First-principles data

compound	space group	case	method	remark	result
hexagonal tungsten molybdenum selenide W₃MoSe₈	P6̄m2	(0001) biaxial strain, ε = +1.2%	LDA	-	calculated bandgap 0.79 eV
MgHfGa2	P4/mmm	-	HSE06	-	V/N 17.6 A^3/atom
rhombohedral AlBP₂	R3m	+1% [0001] uniaxial strain	PBEsol	-	ΔE vs. the undeformed cell 1.260 meV/atom; uniaxial tensile stress (negative in compression) 2.569 GPa
orthorhombic cesium gold titanium sulfide Cs₂Au₂TiS₄	C222	-	PBEsol	-	calculated bandgap 1.09 eV
trigonal Ga₅AlP₄As₂	P3m1	+1% [112̄0] uniaxial strain	LDA	-	calculated direct band gap 0.768 eV
orthorhombic magnesium indium aluminum oxide MgInAlO₄	Imma	-	optB88-vdW	doubtful: it includes the strain energy of another functional's geometry	ΔHf -2.61 eV atom⁻¹
ZnAlB4	P6/mmm	-	HSE06	doubtful: it includes the strain energy of another functional's geometry	ΔHf 0.07 eV atom⁻¹
ε-Ag₃Sn	-	-	HSE06	-	softest optical mode frequency at q = 0 (negative if unstable) 62.32 cm-1
orthorhombic Cu₂HgSnSe₂Te₂	Fmm2	+1% strain along [010], no Poisson relaxation	HSE06	-	ΔE vs. the undeformed cell 0.714 meV/atom; uniaxial tensile stress (negative in compression) 0.826 GPa
cubic barium ruthenium thallium oxide Ba₂RuTlO₆	Fm3̄m	keeping the Ba₂RuAlO₆ lattice	PBEsol	-	softest optical mode frequency at q = 0 (negative if unstable) -147.6 cm-1
tetragonal intermetallic Sc₃Ti₃Ru₂Al₄	I4/mmm	[100]–[001] shear strain: +4.5%	AM05	-	electronic DOS in a window of about ±0.4 eV centered on the Fermi energy 0.798 states/eV per atom
orthorhombic In₃AlAs₂Sb₂	Cmm2	-0.5% [010] uniaxial strain	HSE06	-	distance from As to its farthest first-shell neighbor 2.683 Å; average transverse strain 0.131 %
orthorhombic BaSrAg₄Ge₂Si₂	Amm2	(001) biaxial strain, ε = +3%	SevenNet-l3i5 (machine-learned potential)	-	V/N 22.7 A^3/atom
InGa6As5Sb2	Imm2	-	PBEsol	-	ΔHf -0.21 eV atom⁻¹
hexagonal intermetallic YTi₂Al₆	P6/mmm	-	PBEsol	-	V/N 17.3 A^3/atom
trigonal potassium rhodium selenide KRhSe₂	P3̄m1	-	r²SCAN	without LO-TO splitting	highest Γ-point phonon frequency 231 cm-1
trigonal indium gallium nitride In₂GaN₃	P3̄m1	+1.5% [0001] uniaxial strain	PBEsol	-	V/N 11.6 A^3/atom
tetragonal intermetallic MoMn₂Pt	P4/mmm	-	PBEsol	-	magnetization M 0.47 Bohr magnetons per atom
cubic rhenium germanide ReGe	P2₁3	-	PBEsol	-	V/N 14.5 A^3/atom
BeZnSe2	I-42d	-	LDA	-	V/N 18.9 A^3/atom
rhombohedral silver calcium antimonide Ag₄CaSb₂	R3̄m	-	PET-OMAD-S (machine-learned potential)	-	C44 13.10 GPa; Poisson's ratio νH in the Hill approximation 0.377; aggregate compressional wave velocity VP 3.231 km/s; S-wave velocity of the polycrystalline material 1.436 km/s; elastic-constant Debye temperature TD 174.2 K
monoclinic SbSeCl	C2/m	(100) biaxial strain, ε = +2%	r²SCAN+D3(BJ)	-	ΔE vs. the undeformed cell 3.070 meV/atom; mean biaxial stress (tension positive) 0.879 GPa
tetragonal intermetallic TaAu	P4/nmm	+1.2% [100] uniaxial strain	HSE06	-	calculated bandgap 0.00 eV
rhombohedral copper aluminum indium oxide CuAl₄InO₈	R3m	-	HSE06	-	density ρ 4.929 g cm⁻³; mean distance to the closest neighbouring atom 1.879 Å; lattice parameter a 5.714 Å; c 14.81 Å; In-site bond length averaged over the 6 nearest neighbours 2.119 Å
orthorhombic barium calcium oxide Ba₃CaO₄	Cmmm	-	PBEsol+D3(BJ)	-	V/N 18.6 A^3/atom
orthorhombic tantalum hafnium carbide Ta₂HfC₃	Immm	-	r²SCAN	-	calculated bandgap 0.00 eV
rhombohedral barium strontium silver germanide BaSrAgGe	R3m	-	HISS	-	calculated bandgap 0.00 eV
rhombohedral Y₂CS	R3m	biaxially strained by -2.25% in the (112̄0) plane, cell otherwise fixed	r²SCAN	-	mean distance to the closest neighbouring atom 2.544 Å; minimum first-shell coordination distance d_min of S 2.787 Å; distance from S to its farthest first-shell neighbor 2.826 Å
rhombohedral Cd₂YSbO₆	R3	-	PBEsol	-	static k value 16.6
cubic intermetallic LiTiRhPb	F4̄3m	-0.5% [001] uniaxial strain	DD-RSH-CAM	-	calculated direct band gap 1.817 eV
orthorhombic barium strontium calcium oxide BaSr₂CaO₄	Cmmm	(001) biaxial strain, ε = -2.4%	PBEsol	-	ΔE vs. the undeformed cell 11.34 meV/atom; mean biaxial stress (tension positive) -4.598 GPa
trigonal CsRbLiInH₆	P3m1	(0001) biaxial strain, ε = -1.6%	r²SCAN	-	static k value 9.3